Calculated properties

According to transition-state theory on ωB97M-V//r2SCAN+rVV10 with a CCSD(T) cluster correction, the ligand transfer F* + SiHCl(CH3)2 → H* + SiFCl(CH3)2, which hands H to a top Si atom (originally bonded to 3 O and 1 F) on α-cristobalite SiO₂(101) at a surface fluorine density of 4.9 nm⁻² (1.63 nm² cell) (remark: r2SCAN+rVV10 missed its lab check on barriers) has a log10 of the rate per empty site in s⁻¹ for gas-phase reactant at 1 Torr crossing the barrier at 150 °C of -19.5, a log10 of the rate per empty site in s⁻¹ for gas-phase reactant at 1 Torr crossing the barrier at 250 °C of -15.7, a log10 of the rate per empty site in s⁻¹ for gas-phase reactant at 1 Torr crossing the barrier at 350 °C of -13.1, a log10 of the rate constant (s⁻¹) from the adsorbed state at 150 °C of -12.3, a log10 of the rate constant (s⁻¹) from the adsorbed state at 250 °C of -7.8 and a log10 of the rate constant (s⁻¹) from the adsorbed state at 350 °C of -4.7.

At the transition-state theory on rev-vdW-DF2//r2SCAN+rVV10 level, the reaction SiH3CH3(g) → SiH2CH3* + H* (dissociative adsorption) at the two atoms of one dimer (bare Ge and bare Ge) on clean Ge(001)-2×1, strained by −1.5% in its plane (2.48 nm² cell) (remark: r2SCAN+rVV10 missed its lab check on barriers) shows a base-10 logarithm of the per-site rate (s⁻¹, per free site) of barrier crossing from the gas at 1 Torr and 300 °C of -1.6, a base-10 logarithm of the per-site rate (s⁻¹, per free site) of barrier crossing from the gas at 1 Torr and 400 °C of -1.1, a base-10 logarithm of the per-site rate (s⁻¹, per free site) of barrier crossing from the gas at 1 Torr and 500 °C of -0.6, a log10 of the rate constant in s⁻¹ from the adsorbed state at 300 °C of 5.8, a log10 of the rate constant in s⁻¹ from the adsorbed state at 400 °C of 6.8 and a log10 of the rate constant in s⁻¹ from the adsorbed state at 500 °C of 7.5.

According to transition-state theory on RPBE//r2SCAN+rVV10, the reaction N-H* + VOCl3 → N-VOCl2* + HCl (first ligand exchange) on β-Si₃N₄(0001) with 6.0 surface NH₂ and 6.0 surface NH species per square nanometre (1.50 nm² cell) (remark: r2SCAN+rVV10 missed its lab check on barriers) has a base-10 logarithm of the per-site rate (s⁻¹, per free site) of barrier crossing from the gas at 1 Torr and 300 °C of -5.8 and a base-10 logarithm of the per-site rate (s⁻¹, per free site) of barrier crossing from the gas at 1 Torr and 400 °C of -4.9.

At the transition-state theory on RPBE//r2SCAN+rVV10 level, the etch step CF4(g) → CF3 (on 3 Ti) + F (on 3 Ti) (CF4 breaking its C-F bond) on bare TiN(111), ending in Ti (0.93 nm² cell) (remark: not checked against measurements; r2SCAN+rVV10's magnetism here may be an artefact) shows a log10 of the rate per empty site in s⁻¹ for gas-phase reactant at 1 Torr crossing the barrier at 25 °C of -14.2, a log10 of the rate per empty site in s⁻¹ for gas-phase reactant at 1 Torr crossing the barrier at 250 °C of -6.7 and a log10 of the rate per empty site in s⁻¹ for gas-phase reactant at 1 Torr crossing the barrier at 600 °C of -2.4.

At the transition-state theory on r2SCAN+rVV10 level, the reaction O-Sn(OMe)3* + H2O → O-Sn(OH)(OMe)2* + MeOH (co-reactant's ligand exchange; following O-H* + Sn(OMe)4 → O-Sn(OMe)3* + MeOH; the grafted Sn is bonded to two O of the surface) on hydroxylated bixbyite In₂O₃(111) surface with a bridging OH density of 3.4 nm⁻² (1.78 nm² cell) (remark: this method missed its lab check on barriers; the barrier may be largely the molecule's release from another site; the products lie above the transition state) shows a base-10 logarithm of the per-site rate (s⁻¹, per free site) of barrier crossing from the gas at 1 Torr and 400 °C of 4.2, a log10 of the rate constant in s⁻¹ from the adsorbed state at 100 °C of 0.0, a log10 of the rate constant in s⁻¹ from the adsorbed state at 200 °C of 2.6, a log10 of the rate constant in s⁻¹ from the adsorbed state at 300 °C of 4.2 and a log10 of the rate constant in s⁻¹ from the adsorbed state at 400 °C of 5.4.

At the transition-state theory on rev-vdW-DF2//r2SCAN+rVV10 level, the etch step COF2(g) → COF (on 1 O) + F (on 1 W) (COF2 breaking its C-F bond) on bare m-WO₃(001) surface (1.08 nm² cell) (remark: not checked against measurements) shows a log10 of the rate per empty site in s⁻¹ for gas-phase reactant at 1 Torr crossing the barrier at 25 °C of -6.9, a log10 of the rate per empty site in s⁻¹ for gas-phase reactant at 1 Torr crossing the barrier at 250 °C of -3.8, a log10 of the rate per empty site in s⁻¹ for gas-phase reactant at 1 Torr crossing the barrier at 600 °C of -2.0, a log10 of the rate constant (s⁻¹) from the adsorbed state at 25 °C of -3.9, a log10 of the rate constant (s⁻¹) from the adsorbed state at 250 °C of 2.8 and a log10 of the rate constant (s⁻¹) from the adsorbed state at 600 °C of 6.4.

According to transition-state theory on ωB97M-V//r2SCAN+rVV10, the reaction O-GaMe2* + H2O2 → O-GaMe(OMe)* + H2O (oxidant's insertion; following O-H* + GaMe3 → O-GaMe2* + CH4; the grafted Ga is bonded to one O and one OH of the surface) on hydroxyl-terminated β-Ga₂O₃(010), 5.8 terminal OH and 5.8 bridging OH per nm² (1.37 nm² cell) (remark: not checked against measurements) has a base-10 logarithm of the per-site rate (s⁻¹, per free site) of barrier crossing from the gas at 1 Torr and 200 °C of -7.0, a base-10 logarithm of the per-site rate (s⁻¹, per free site) of barrier crossing from the gas at 1 Torr and 300 °C of -5.7, a base-10 logarithm of the per-site rate (s⁻¹, per free site) of barrier crossing from the gas at 1 Torr and 400 °C of -4.7, a log10 of the rate constant in s⁻¹ from the adsorbed state at 100 °C of -9.8, a log10 of the rate constant in s⁻¹ from the adsorbed state at 200 °C of -5.0 and a log10 of the rate constant in s⁻¹ from the adsorbed state at 300 °C of -1.9.

At the transition-state theory on r2SCAN+rVV10 level, the reaction CH3(g) + H* → CH4(g) (abstraction by a radical) at a surface C atom on (110) diamond surface with H coverage (1.07 nm² cell) (remark: this method missed its lab check on barriers) shows a base-10 logarithm of the per-site rate (s⁻¹, per free site) of barrier crossing from the gas at 1 Torr and 700 °C of 2.7, a base-10 logarithm of the per-site rate (s⁻¹, per free site) of barrier crossing from the gas at 1 Torr and 900 °C of 3.0 and a base-10 logarithm of the per-site rate (s⁻¹, per free site) of barrier crossing from the gas at 1 Torr and 1100 °C of 3.2.